Simulation summary

amorphous SiO2 with 4.1 OH/nm², bis(N,N'-diisopropylacetamidinato)manganese adsorbed on a full inhibitor layer of (dimethylamino)trimethylsilane (bound by SiMe3(NMe2) + H* → SiC3H9* + C2H7N; 2.8 per nm²), less one molecule per cell,, 1.45 nm² supercell by r2SCAN+rVV10 (remark: crowded by its periodic images; one patch of a glass that a learned potential made; the slab has a lower form) -> shortest H···H distance between the molecule and an inhibitor 2.22 Å, precursor Mn height above the top non-hydrogen atom of the undisturbed layer 2.1 Å, net Bader charge on the adsorbed molecule 0.00 e
clean Cu(100) surface, reaction MoCl5 → MoCl4* + Cl* at a full inhibitor layer of butanethiol (bound by BuSH → C4H9S* + ½ H2; 5.9 per nm²), less one molecule per cell,, 1.01 nm² supercell by optB88-vdW//r2SCAN+rVV10 (remark: not checked against measurements; includes a rearrangement of the surface; the inhibitors move aside, over an unknown barrier; the reference layer relaxed to a lower form) -> reaction energy with the products still adsorbed, referenced to the separated reactants -2.13 eV
unpassivated (010)-oriented NiSi (Pnma axes, with b the smallest lattice constant), reaction [C6H5N]H* + Ru(EtCp)2 → [C6H5N]Ru(EtCp)* + EtCpH (Ru(EtCp)2 = bis(ethylcyclopentadienyl)ruthenium) at a full inhibitor layer of aniline (bound by aniline → C6H6N* + H*; 2.7 per nm²), 1.13 nm² surface unit cell, gas-phase pressure of 10 Pa by transition-state theory on rev-vdW-DF2//r2SCAN+rVV10 (remark: not checked against measurements; from a constrained structure, not a true saddle; other bonds change too; the slab has a lower form; with estimated vibrations) -> log10 of the forward rate constant from the adsorbed state (s⁻¹) at 250 °C -21.5
hydroxylated hexagonal La2O3(0001), with 10.0 OH per nm², reaction MoO2Cl2 → MoO2Cl* + Cl*, 1.20 nm² cell, gas at 10 Pa by transition-state theory on rev-vdW-DF2//r2SCAN+rVV10 (remark: this method missed its lab check on sticking probabilities; a higher saddle may lie on the way; an unconfirmed saddle; other bonds change too; the product is barely a minimum; the slab has a lower form; the surface has many forms, and lower ones may exist; with estimated vibrations) -> log10 of the back-reaction rate constant in s⁻¹ at 250 °C 12.3
amorphous HfO2 with an OH density of 6.7 nm⁻², functionalized through Mo(cht)(CO)3 → Mo(cht)(CO)2* + CO, cht = cycloheptatriene, reaction Mo(cht)(CO)2* + H2 → MoH(CO)2(cht·H)*, 1.19 nm² surface unit cell, gas-phase pressure of 10 Pa by transition-state theory on ωB97M-V//r2SCAN+rVV10 (remark: not checked against measurements; a barrierless path may exist; a lower path may exist; one patch of a glass that a learned potential made; the precursor's own reaction is doubtful; the product can fall back, so it assumes a further step that takes 1 s; the reference surface relaxed to a lower form; the saddle may be that of another motion; the surface rearranged as it relaxed) -> log10 of the site-normalized net reaction rate in s⁻¹ at 150 °C, with competing channels neglected -15.2, log10 of the site-normalized net reaction rate in s⁻¹ at 250 °C, with competing channels neglected -14.1, log10 of the site-normalized net reaction rate in s⁻¹ at 350 °C, with competing channels neglected -13.6, log10 of the site-normalized net reaction rate in s⁻¹ at 450 °C, with competing channels neglected -13.2
bare Ru(0001), reaction Ru(EtCp)(dmpd) → C14H19Ru* + H* (by C-H scission; Ru(EtCp)(dmpd) = (2,4-dimethylpentadienyl)(ethylcyclopentadienyl)ruthenium) at a full inhibitor layer of ethanol (bound by EtOH → C2H5O* + ½ H2; 5.7 per nm²), 1.57 nm² cell by r2SCAN+rVV10 (remark: not checked against measurements; the inhibitors move aside, over an unknown barrier) -> reaction energy with the products still adsorbed, referenced to the separated reactants 0.60 eV
bare TiN(100), H2 adsorbed on a full inhibitor layer of butanoic acid (bound by nPrCOOH → C4H7O2* + ½ H2; 5.6 per nm²), 1.78 nm² cell by r2SCAN+rVV10 -> min. d(H···H) between adsorbate and surface 2.38 Å, net Bader charge on the adsorbed molecule 0.00 e
clean Co(0001) surface, reaction RuCpEt(CO)2 → Ru(C5H5)(CO)2* + Et* (RuCpEt(CO)2 = dicarbonyl(cyclopentadienyl)(ethyl)ruthenium), 0.84 nm² supercell by r2SCAN+rVV10 (remark: not checked against measurements; a structure isn't fully relaxed) -> ΔE_r for forming the adsorbed products from the non-interacting reactants, with the surface annealed -3.02 eV
clean (100)-oriented TiC surface, reaction Hf(NEtMe)4 → C12H31HfN4* + H* (by C-H scission; Hf(NEtMe)4 = tetrakis(ethylmethylamido)hafnium), 1.21 nm² supercell by r2SCAN+rVV10 (remark: crowded by its periodic images) -> transition-state Bader charge of the reacting C atom 0.31 e, transition-state Bader charge of the reacting H atom 0.07 e
clean Pt(111) surface, reaction [C4H9O3P]H* + HfCl4 → [C4H9O3P]HfCl3* + HCl at a full inhibitor layer of butylphosphonic acid (bound by BuPO3H2 → PC4H10O3* + ½ H2; 4.8 per nm²), 1.67 nm² surface unit cell, gas-phase pressure of 10 Pa by transition-state theory on optB88-vdW//r2SCAN+rVV10 (remark: not checked against measurements; from a constrained structure, not a true saddle; with estimated vibrations) -> log10 of the site-normalized net reaction rate in s⁻¹ at 150 °C, with competing channels neglected 2.1, log10 of the site-normalized net reaction rate in s⁻¹ at 250 °C, with competing channels neglected 1.7, log10 of the site-normalized net reaction rate in s⁻¹ at 350 °C, with competing channels neglected 1.4
clean Mo(110) surface, MoO2Cl2 adsorbed on a full inhibitor layer of pinacolborane (bound by HBpin → BC6H12O2* + ½ H2; 2.6 per nm²), less one molecule per cell,, 1.54 nm² surface unit cell, gas-phase pressure of 10 Pa by transition-state theory on optB88-vdW//r2SCAN+rVV10 (remark: not checked against measurements; with estimated vibrations) -> base-10 logarithm of the equilibrium fractional coverage of the intact adsorbate at 400 °C, without reactions 0.0
wurtzite CoO(0001) with 5.7 bridging OH per nm² (a model of cobalt's native oxide), carrying the product of Ru(tmm)(CO)3 → C7H5O3Ru* + H* (by C-H scission, and then H2O leaves to the gas, taking the surface's OH with it), reaction Ru(CO)3(C4H5)* + H2 → Ru(CO)2(C4H5)(H2)* + CO, 1.40 nm² cell, gas at 10 Pa by transition-state theory on r2SCAN+rVV10 (remark: not checked against measurements; the precursor's own reaction is doubtful) -> E_a,des of the gaseous product at 250 °C (Arrhenius) 0.41 eV, log10 of the prefactor of desorption of the gaseous product in s⁻¹ at 250 °C 15.9, decadic logarithm of the rate constant for release of the gaseous product from the surface in s⁻¹ at 250 °C 12.0